Computed values

PBEsol+D3 gives Hg5SSeTe3 (space group R3m) (+1.6% biaxial strain in the (0001) plane) a theoretical bandgap energy of 0.00 eV. HSE06+D3 gives Sn2ZrS2Se4 (space group Cm) a theoretical bandgap energy of 1.01 eV. optB88-vdW predicts that antifluorite Li2Te has a theoretical bandgap energy of 2.57 eV. r²SCAN gives intermetallic CaPd6Bi (space group Cmmm) (P4/mmm ordering) a theoretical bandgap energy of 0.00 eV.